First-principles data

compound & space group & case & functional & remark & ⁵⁹Co Fermi contact coupling constant [MHz] & anisotropic ⁵⁹Co hyperfine parameter b (A∥ = a + 2b) [MHz] \\
\hline
zinc blende SiGe & - & Co in an interstitial position (Co$_{\mathrm{i}}$), an ordered alloy, charge +1, spin 1, about Td symmetry, nucleus: Co with 4 Si at 2.45 to 2.46 Å and 6 Ge at 2.80 to 2.81 Å, part of the defect and with the most spin & r2SCAN on HSE06 geometries & transition-metal guests' couplings missed their lab check; the orbital term is left out, and may be large; in a test radical the isotropic part was over 25% off the all-electron value & -90.7 & 0.00 \\
wurtzite AlN & P63mc & Co on Al's site, charge 0, spin 2, about Cs symmetry, nucleus: Co with 4 N at 1.93 to 1.96 Å, part of the defect and with the most spin & r2SCAN on HSE06 geometries & transition-metal guests' couplings missed their lab check; the orbital term is left out, and may be large; in a test radical the isotropic part was over 25% off the all-electron value & -101 & 39.4 \\
BN & F$\bar{4}$3m & B-site Co (Co$_{\mathrm{B}}$), charge 0, spin 1, about Cs symmetry, nucleus: Co with 4 N at 1.77 to 1.79 Å, part of the defect and with the most spin & PBEsol on HSE06 geometries & transition-metal guests' couplings missed their lab check; the orbital term is left out, and may be large & -65.2 & 42.0 \\
HfSiO4 & I41/amd & Co on Hf's site, charge -3, spin 1, about C2v symmetry, nucleus: Co with 6 O at 2.15 to 2.28 Å, part of the defect and with the most spin & r2SCAN on HSE06 geometries & transition-metal guests' couplings missed their lab check; the orbital term is left out, and may be large; in a test radical the isotropic part was over 25% off the all-electron value & -184 & 13.0 \\
Ge & - & substitutional Co (Co$_{\mathrm{Ge}}$), at the measured lattice, charge 0, spin 1/2, about C3v symmetry, nucleus: Co with 4 Ge at 2.35 to 2.38 Å, part of the defect and with the most spin & PBEsol on HSE06 geometries & transition-metal guests' couplings missed their lab check; another electronic state than HSE06's; may be spin-contaminated; the orbital term is left out, and may be large & -45.8 & 76.4 \\